Calculations on V2CrFe2LiO8 (P4_32_12, tetragonal) with r2SCAN+U yield a bulk modulus of 179 GPa.

With r²SCAN, we obtain for RhYC (P4_2/mmc, tetragonal) a bulk modulus of 144 GPa.

Calculations on Ga2ScCu3O6 (P6_3/mcm, hexagonal) with r2SCAN+U yield a bulk modulus of 161 GPa.

Calculations on BiLuCl6 (R3, rhombohedral) with PBEsol yield a bulk modulus of 5 GPa.

With r²SCAN, we obtain for marcasite-type RuP2 (Pnnm, orthorhombic) a bulk modulus of 200 GPa.

Calculations on Co2P (Fm-3m) with PBEsol yield a bulk modulus of 249 GPa.

With r2SCAN+U, we obtain for MgNiTiO9P2 (Pnma, orthorhombic) a bulk modulus of 53 GPa.

With r²SCAN, we obtain for Mn7Ba9O21 (R-3c, rhombohedral) a bulk modulus of 107 GPa.

Calculations on LuBeAsTe (P3m1) with r²SCAN yield a bulk modulus of 66 GPa.

Calculations on Pr4Na5Ge4O16F (I-4, tetragonal) with r²SCAN yield a bulk modulus of 88 GPa.

Calculations on CdTl2SiTe4 (I-42m, tetragonal) with r2SCAN+rVV10 yield a bulk modulus of 28 GPa.

Calculations on Mg2TlSbO6 (R3, rhombohedral) with r2SCAN+rVV10 yield a bulk modulus of 151 GPa.